Crystal & Space group & System & Functional & Remark & Cleavage energy [J/m2] \\
\hline
ordered NiSe$_{0.5}$Te$_{0.5}$ & P4mm & 2D sheet, 3-layer slab & LDA & - & 0.64 \\
tetradymite-type Bi$_{2}$Te$_{2}$Se & - & 2D sheet, 1 layer thick & vdW-DF2 & - & 0.25 \\
ordered WSe$_{1.5}$S$_{0.5}$ & Cm & 2D sheet, 2-layer slab & CHGNet 0.3.0+D3(BJ) (machine-learned potential) & - & 0.54 \\
CdCl$_{2}$ & R-3m & 2D sheet, 1 layer thick & rev-vdW-DF2 & - & 0.19 \\
In2GaSe3 & P1 & sheet, 1 layer & LDA & - & 0.23 \\
TlGaTeS & R3m & 2D sheet, 2-layer slab & LDA & doubtful: it includes the strain energy of another functional's geometry & 0.24 \\
HfSTe & P3m1 & 2D sheet, 2-layer slab & PBE+D3(BJ) & - & 0.45 \\
SiH & P-3m1 & 2D sheet, 2-layer slab & rev-vdW-DF2 & - & 0.20 \\